| Compound | System | Functional | Remark | Result |
|---|---|---|---|---|
| the aqueous oxidation of the Si-Si bond of Si(SiH3)F2-SiH3 (a cluster model of silicon) by H2O2 with HF | 3 further explicit waters, etchant at 1 mol/L, its parts already together, multistep oxidation | LC-ωPBE-D3(BJ)/SMD//B3LYP-D4 | this method missed its lab check; the change with temperature is unreliable | common logarithm of the transition-state theory (TST) rate per bond per second with 1 molar pre-associated etchant at 80 °C -1.1 |
| the gas-phase reaction TeMe(SH) → TeMe + SH | - | a collision-limit estimate on r²SCAN-D4//PBE0-D3(BJ) | not checked against measurements; spin-orbit coupling is treated only roughly | upper limit of log10 k∞ (k∞ in s⁻¹) at 200 °C -7.2; upper limit of log10 k∞ (k∞ in s⁻¹) at 300 °C -3.0; upper limit of log10 k∞ (k∞ in s⁻¹) at 400 °C -0.1 |